First-principles data

Ta-terminated (0001) face of θ-TaN, ordered monolayer of the amine C4H11N (R-NH2 → RNH2*, R = butyl), 3.84 molecules per nm², 2 per cell | rev-vdW-DF2 (remark: this kind of calculation missed its lab check; such changes were mostly too negative) | change in work function on coating: -2.59 eV
ZrO₂(1̄11) (monoclinic, hydroxylated, bridging OH at 4.5 nm⁻²), B atom (bonded to 3 F, and to O of the surface) of intact adsorbed BF3, coverage 0.75 per nm² | HSE06 ΔSCF on r2SCAN+rVV10 geometries (remark: not checked against measurements; a bond of the surface opens) | core-level B 1s binding-energy shift (relative to B bonded to 3 F in gaseous BF3): -3.86 eV
gaseous HfCp2F, name: bis(cyclopentadienyl)fluorohafnium | binary-encounter-Bethe (BEB) theory on G0W0 levels//ωB97X-D3(BJ) (remark: not checked against measurements) | total electron-impact ionization cross section at 8 eV: 0.617 Å² | total electron-impact ionization cross section at 10 eV: 1.62 Å² | total electron-impact ionization cross section at 12 eV: 3.29 Å² | total electron-impact ionization cross section at 15 eV: 6.43 Å² | total electron-impact ionization cross section at 20 eV: 12.6 Å² | total electron-impact ionization cross section at 30 eV: 21.5 Å²
non-crystalline SiOₓ of composition x = 1.75 (Si₄₀O₇₀ cell), reaction Si-Si + NH3 → Si-NH2 + H-Si of one molecule with one Si-Si bond, mean over 3 typical bonds | rev-vdW-DF2 on r2SCAN+rVV10 geometries (remark: barely checked against measurements; the glass is a bond-switching model; probably about 0.2 eV too low, to judge by coupled cluster on molecules; many such bonds gave no path; at some sites the search may have missed a lower form; at some sites it includes the molecule's move from another atom, where it may react more easily) | activation barrier (from the molecule's lowest state beside the bond): 2.88 eV
gas-phase dissociation BMe3(PMe3) → BMe3 + PMe3 | PBE0-D3(BJ)//ωB97X-D3(BJ) (remark: not checked against measurements) | bond dissociation energy at 0 K: 0.83 eV
gas-phase oxygen atom transfer (OAT) reaction of IrCl(CO)₃ with N₂O forming IrOCl(CO)₃ and N₂ | transition-state theory with Eckart tunneling on CCSD(T)//ωB97X-D3(BJ) (remark: the same calculation in ωB97M-V missed its lab check on rates; part of the path wasn't followed, so the barrier may be higher; a far lower saddle may exist; its basis overbinds saddles with such heavy atoms, so the barrier is probably too low) | log10 of the rate constant in cm³ molecule⁻¹ s⁻¹ (100 °C, high-pressure limit): -37.9 | log10 of the rate constant in cm³ molecule⁻¹ s⁻¹ (200 °C, high-pressure limit): -32.6 | log10 of the rate constant in cm³ molecule⁻¹ s⁻¹ (300 °C, high-pressure limit): -29.1 | log10 of the rate constant in cm³ molecule⁻¹ s⁻¹ (400 °C, high-pressure limit): -26.6
inward diffusion of N at the Si/Ti-terminated TiSi(210) surface, axes b < c < a, the most weakly bound atom of an adsorbed layer of 10.3 N atoms/nm² (10 per cell), with the others left on the surface, from its most stable site up to 2.15 Å deep to that 2.15 to 4.3 Å deep | r2SCAN+rVV10 on rescaled rev-vdW-DF2 geometries (remark: not checked against measurements; the layer reconstructs the surface, and other reconstructions may be lower) | overall barrier (without zero-point energy): 2.10 eV
Bi at the Σ17 (530)[001] STGB in bcc Mo, one solute atom per 0.87 nm² | r²SCAN (remark: not checked against measurements) | free-surface segregation energy from a substitutional site in bulk Mo (negative if bound) (solute left where the cleavage finds it): -3.71 eV
Cu (No. 225), (100) cleavage through a layer of substitutional Ge on Cu sites, 3.92 Ge per nm² or 1 per 4 primitive cells of the plane, neutral cell, cut between atomic planes 1.79 Å apart | PBEsol on rescaled r2SCAN geometries (remark: the same calculation in r2SCAN missed its lab check) | change in the relaxed work of separation per Ge atom (its segregation energy from the crystal to the new surface, negative if it embrittles): -0.71 eV | relative change in the relaxed work of separation (from the pure crystal's): -12.3 %
a-SiO₂ terminated by OSi(CH3)3 (2.1 nm⁻²) and OH (2.1 nm⁻²), O atom (in C11H20O2; bonded to C, and to Si of the surface; accepting an H bond from O) of reacted 2,2,6,6-tetramethyl-3,5-heptanedione (enol) (turned into C12H23O2 (with CH3 from the slab, on Si)), coverage 0.69 per nm² | PBEsol ΔSCF on r2SCAN+rVV10 geometries (remark: its lab check passed, but had no case like this; one small patch, and a learned potential made the glass; the surface is metastable, as it has a lower form; other products may be lower) | core-level O 1s binding energy (from the vacuum level of the adsorbate-free surface, calibrated to one measured line): 536.60 eV | core-level O 1s binding-energy shift (relative to the substrate's own line): -0.94 eV
pristine β-Si₃N₄(0001), Ti atom (bonded to 4 N, and to N of the surface) of intact adsorbed Ti(NMe2)4, coverage 0.67 per nm² | PBEsol ΔSCF on r2SCAN+rVV10 geometries (remark: not checked against measurements; the surface is metastable, as it has a lower form; at best metastable, as a reacted form is lower; less sure, as electrons probably drifted into a level that the hole pulls down; less sure for a transition metal in a compound) | core-level Ti 2p3/2 binding-energy shift (relative to Ti bonded to 4 N in gaseous Ti(NMe2)4): 2.03 eV
gaseous Cr(CO)5(NH3)⁺, cation of: amminepentacarbonylchromium | ωB97M-V//ωB97X-D3(BJ) | ground-state spin multiplicity: 2
Al₃Nb (No. 139), D022 structure, in tension along [101], other stresses relaxed | r²SCAN | strain energy (at 1% tensile strain): 1.3 meV/atom | strain energy (at 2.5% tensile strain): 7.9 meV/atom | strain energy (at 5% tensile strain): 29.6 meV/atom | strain energy (at 7.5% tensile strain): 62.5 meV/atom | strain energy (at 10% tensile strain): 104.1 meV/atom | strain energy (at 12.5% tensile strain): 151.9 meV/atom
wurtzite InN (P63mc), Zr on In's site, charge +1, no free-carrier scattering, 1e20 defects/cm³, averaged over directions | HSE06 (partly with r2SCAN force constants) + T-matrix and Boltzmann transport (remark: the same calculation in r2SCAN missed its lab check on dopants that give free carriers) | lattice thermal conductivity at 300 K (with only the defect's mass change): 116 W/(m K)
In3AlAs4 (P-43m), interstitial Mn, an ordered alloy | r2SCAN+rVV10 | distance from the Mn atom to its nearest neighbour, As (charge +2): 2.56 Å
GaInZnO₄ (No. 160), Cr(Zn) center, ordered model, charge +2, 2 unpaired electrons, no free-carrier scattering, 1e20 defects/cm³ | PBEsol (partly with r2SCAN force constants) + T-matrix and Boltzmann transport (remark: the same calculation in r2SCAN missed its lab check on dopants that give free carriers; the defect's scattering is probably a little low; leaves out scattering by the defect's spin or reorientation; the real, disordered material conducts heat much less well) | mean phonon-defect scattering rate from the force-constant change alone (0.5 THz): 0.018 ns⁻¹ | mean phonon-defect scattering rate from the force-constant change alone (1.5 THz): 3.6 ns⁻¹ | mean phonon-defect scattering rate from the force-constant change alone (3 THz): 40 ns⁻¹